Computed values

In the lab, unstrained TiO2 (rutile, P42/mnm) shows a smallest direct gap of 3.2 eV. According to GW (G0W0@PBEsol), tetragonal TiO₂ (titanium oxide) (space group P4₂/mnm) (on the lattice of GeO2) has a calculated lowest direct bandgap of 3.463 eV.
In experiments on Pd3Fe (Pm-3m), the band gap is 0 eV (a metal, no gap). At the r²SCAN level, L12 Pd3Fe (space group Pm-3m) shows a calculated band gap Eg of 0.00 eV.
At the HSE06@PBE level, monoclinic LiInW₂O₈ (lithium indium tungsten oxide) (space group C2/c) shows a calculated band gap Eg of 4.90 eV.
According to PBEsol, a sheet of BaBrI (remark: doubtful) has a hole effective mass mh* harmonically averaged over directions of 1.300 m_e.
According to LDA, YInTeSe (space group R3m) has a volume of 28.6 Å3/atom.
According to MACE-MPA-0 (machine-learned potential), GaAlNSb (space group Pmc21) (remark: doubtful: it relaxed to a cell whose proportions differ from the given one's by over 8%) has a G_VRH of 24.62 GPa and a polycrystalline Young's modulus (Hill) of 66.96 GPa.
At the MACE-MPA-0 (machine-learned potential) level, orthorhombic SiGe (space group Pmma) (+3.6% shear strain between [010] and [100]) shows an elastic strain energy of 2.718 meV/atom and a shearing stress of 1.111 GPa.
According to r²SCAN, monoclinic TiTaNbN₃ (titanium tantalum niobium nitride) (space group C2/c) has a ρ_calc of 9.727 g/cm3, a ⟨dNN⟩ of 2.129 Å, a lattice parameter a of 5.355 Å, a b lattice parameter of 9.209 Å, a length of lattice vector c of 5.323 Å and an interaxial angle β in the conventional cell of 108.9 °.
At the r²SCAN level, monoclinic Cd₃HgZn₂S₆ (cadmium mercury zinc sulfide) (space group Cm) (-1.2% uniaxial strain along [100]) shows a calculated lowest direct bandgap of 1.381 eV.
According to PBE, Ru4C (space group Pm-3m) has a ρ_calc of 10.82 g/cm3, a ⟨dNN⟩ of 2.164 Å, a lattice parameter a of 3.997 Å and an average Ru-site bond length (first coordination sphere) of 2.550 Å.
According to PBEsol, tetragonal Li₄AsH (space group I4₁/a) (-2.25% uniaxial strain along [001]) has a hole effective mass mh* harmonically averaged over directions of 1.010 m_e, an elastic strain energy of 1.435 meV/atom and a uniaxial stress σ (positive in tension) of -1.375 GPa.
At the PBEsol level, trigonal LaYO₃ (lanthanum yttrium oxide) (space group P3m1) (+0.75% uniaxial strain along [0001]) shows an average lateral strain of -0.180 %.
According to PBE, trigonal Pb₂HgSe₃ (lead mercury selenide) (space group P-3m1) (at 1.5 GPa) (remark: doubtful: the gap is so narrow that the bands may be crossed or inverted) has a calculated band gap Eg of 0.10 eV.
According to PBEsol, hexagonal Mn₃Fe₃Sn₂ intermetallic (space group P-6m2) (-0.5% biaxial strain in the (0001) plane) has a lattice parameter a of 5.365 Å, a length of lattice vector c of 4.203 Å, a ρ_calc of 9.033 g/cm3, a ⟨dNN⟩ of 2.488 Å, a min. Mn–1NN distance of 2.426 Å and a longest Mn–X distance (X = first-shell neighbor) of 2.939 Å.
At the rVV10 level, TaWS4 (space group P-6m2) shows a volume of 19.3 Å3/atom.
At the PET-OMAD-S (machine-learned potential) level, tetragonal LiMg₁₄SbO₁₆ (space group P4/mmm) (-1.5% biaxial strain in the (110) plane) shows an elastic strain energy of 4.673 meV/atom and a ⟨σ∥⟩ (tension positive) of -5.181 GPa.
When GeF2 (orthorhombic, P212121) is measured, the density is 3.64 g/cm³ (298 K). According to PBEsol, GeF2 (space group P41212) has a ρ_calc of 3.854 g/cm3, a ⟨dNN⟩ of 1.892 Å, a lattice parameter a of 4.909 Å, a length of lattice vector c of 7.911 Å and an average distance from the Ge site to its 4 nearest neighbors of 2.060 Å.
At the PET-OMat-S (machine-learned potential) level, trigonal ScGa₂N₃ (scandium gallium nitride) (space group P3m1) shows a G_VRH of 73.97 GPa, a polycrystalline Young's modulus (Hill) of 190.4 GPa, a C11 of 261.9 GPa, a C12 of 94.48 GPa, a C13 of 86.64 GPa and a C33 of 279.9 GPa.
According to PBE, trigonal CoZnO₂ (cobalt zinc oxide) (space group P3m1) has a magnetic moment per atom of 0.73 Bohr magnetons per atom.
At the LDA level, MgHfZr2 (space group Pmm2) (at 8 GPa) shows a density of states within about 0.2 eV of the Fermi energy of 1.039 states/eV per atom.
At the PBE level, hexagonal Na₂S (sodium sulfide) (space group P6₃/mmc) shows a hole effective mass mh* harmonically averaged over directions of 0.570 m_e.
According to GFN1-xTB (tight binding), orthorhombic CoNi₃Si₈ (cobalt nickel silicide) (space group Cmmm) (-1.5% uniaxial strain along [001]) has an elastic strain energy of 0.547 meV/atom and a uniaxial stress σ (positive in tension) of -0.468 GPa.
According to PW91, scheelite-type YCrO₄ (-1% biaxial strain in the (001) plane) has a magnetic moment per atom of 0.17 Bohr magnetons per atom.
In experiments on Cu3Sn (phase not stated), the formation enthalpy is -8 kcal/mol (298 K). According to revPBE, hexagonal Cu₃Sn intermetallic (space group P6₃/mmc) (remark: doubtful: it includes the strain energy of another functional's geometry) has a formation energy per atom of 0.04 eV per atom.